Computed values

[r2SCAN meta-GGA] 1T-VS2 (P-3m1) (remark: the magnetic order is undecided): maximum on-site magnetic moment = 1.06 μB, magnetization = 0.21 T, abs(P(E_F)) = 84 %, ferromagnetic stabilization energy relative to the lowest competing magnetic order = 2 meV per magnetic atom